Computed values

Formula  Case  Functional  Remark  Result
amorphous SiO2 with 4.1 OH per nm²  reaction O-H* + Mo(PhEt)2 → O-Mo(PhEt)(PhEt·H)* (Mo(PhEt)2 = bis(ethylbenzene)molybdenum) at a full inhibitor layer of (dimethylamino)trimethylsilane (bound by SiMe3(NMe2) + H* → SiC3H9* + C2H7N; 2.8 per nm²), 1.45 nm² cell, gas at 10 Pa  transition-state theory on optB88-vdW//r2SCAN+rVV10  not checked against measurements; a spectator ligand has slipped on or left its metal; an unconfirmed saddle; one patch of a glass that a learned potential made; the slab has a lower form; with estimated vibrations  Arrhenius activation energy Ea with the adsorbed state as initial state, T = 250 °C 3.52 eV; common logarithm of the forward reaction rate coefficient (per second, from the adsorbed state) at 250 °C -21.2; log10(k_−1/s⁻¹) for the reverse step at 250 °C 9.8; log10 of the site-normalized forward reaction rate in s⁻¹ at 250 °C, treating the reaction as irreversible -27.2
W(110) (clean surface)  reaction HfCp2Cl2 → Hf(C5H5)2Cl* + Cl* (HfCp2Cl2 = dichlorobis(cyclopentadienyl)hafnium) at a full inhibitor layer of aniline (bound by aniline → C6H6N* + ½ H2; 2.0 per nm²), less one molecule per cell,, 1.48 nm² cell, gas at 10 Pa  transition-state theory on rev-vdW-DF2//r2SCAN+rVV10  not checked against measurements; with estimated vibrations  Arrhenius activation energy Ea with the adsorbed state as initial state, T = 250 °C 0.28 eV; common logarithm of the forward reaction rate coefficient (per second, from the adsorbed state) at 250 °C 10.4; log10(k_−1/s⁻¹) for the reverse step at 250 °C 7.7; log10 of the site-normalized forward reaction rate in s⁻¹ at 250 °C, treating the reaction as irreversible 4.1
β-Si3N4(0001) with 6.0 OH and 6.0 NH per nm²  reaction O-H* + Ru(tmm)(CO)3 → O-Ru(CO)3(tmm·H)* (Ru(tmm)(CO)3 = tricarbonyl(trimethylenemethane)ruthenium), 1.50 nm² cell, gas at 10 Pa  transition-state theory on rev-vdW-DF2//r2SCAN+rVV10  this method missed its lab check on sticking probabilities; a lower path may exist; the slab has a lower form  Arrhenius activation energy Ea with the adsorbed state as initial state, T = 250 °C 1.25 eV; common logarithm of the forward reaction rate coefficient (per second, from the adsorbed state) at 250 °C 0.6; log10(k_−1/s⁻¹) for the reverse step at 250 °C 2.5; log10 of the site-normalized forward reaction rate in s⁻¹ at 250 °C, treating the reaction as irreversible -8.8
Ru(0001) (clean surface)  reaction Hf(NMe2)4 → C8H23HfN4* + H* (by C-H scission; Hf(NMe2)4 = tetrakis(dimethylamido)hafnium) at a full inhibitor layer of pyridine (bound by pyridine → pyridine*; 2.5 per nm²), 1.57 nm² cell, gas at 10 Pa  transition-state theory on rev-vdW-DF2//r2SCAN+rVV10  not checked against measurements; an unconfirmed saddle; the inhibitors move aside, over an unknown barrier; with estimated vibrations  Arrhenius activation energy Ea with the adsorbed state as initial state, T = 250 °C 0.94 eV; common logarithm of the forward reaction rate coefficient (per second, from the adsorbed state) at 250 °C -0.5; log10(k_−1/s⁻¹) for the reverse step at 250 °C 9.7; log10 γ (γ = reaction probability per collision) at 250 °C -13.2